Computed values

## rhombohedral Hg8S6SeTe (space group R3m)
Stillinger-Weber (force field) results
bulk modulus: 62 GPa

## monoclinic SnMg2GeAs2P2 (space group C2)
PET-MAD-S 1.6 (machine-learned potential) results
bulk modulus: 58 GPa

## tetragonal Cu2BeCl4 (space group I-42m)
GFN1-xTB (tight binding) results
bulk modulus: 34 GPa

## AgZrTa (space group Cmme)
r2SCAN results
bulk modulus: 120 GPa